First-principles data

Task: estimate the r²SCAN result for a neutral v_Lu center in TiLu₂O₅ [Pnma, orthorhombic] (Lu-rich growth conditions, 4c site at fractional coordinates (0.14, 0.25, 0.56)).
Answer: formation energy of the unrelaxed defect 15.47 eV and net magnetic moment change Δμ 1 μ_B

Q: What does r²SCAN give for a neutral v_Al center in B2 AlIr (Al-rich)?
A: The formation energy of the unrelaxed defect is 1.68 eV and the net magnetic moment change Δμ is 0.0 μ_B.

Task: estimate the r²SCAN result for a neutral v_In center in In₃Mg [Pm-3m, cubic] (In-rich).
Answer: formation energy of the unrelaxed defect 0.52 eV

Task: estimate the r²SCAN result for a neutral v_F center in apatite-type Sr₅P₃O₁₂F (F-rich).
Answer: formation energy of the unrelaxed defect 6.77 eV and net magnetic moment change Δμ 1 μ_B